First-principles data

[r2SCAN+rVV10] MgSiO3 (amorphous), reaction Si-O + H2 → Si-H + H-O of one molecule with one Si-O bond, 1.65 Å Si–O bond, the one site taken for a low TS, attacked Si neighbours 4 O, leaving O neighbours 1 Si and 2 Mg, 93° and 113° to the bond, FS (remark: a learned potential made the glass; other bonds change too): Bader effective charge of the Si being attacked = 3.11 e, Bader charge q(O) of the leaving atom = -1.42 e, q_Bader(attacking H of the molecule) = -0.72 e, Bader charge of the transferred hydrogen = 0.60 e
[r2SCAN+rVV10] hydrogenated amorphous silicon carbide (SiC:H) with 42% H (modelled as Si40C44H60), reaction Si-H + H2S → Si-SH + H2 of one molecule with one Si-H bond, at one 1.5 Å bond picked for a low transition state, with the attacked Si bonded to 1 H and 3 C, and the leaving H to 1 Si, in the product (remark: the glass is a bond-switching model): Bader effective charge of the Si being attacked = 2.69 e, Bader charge q of the S from the incoming molecule = -0.66 e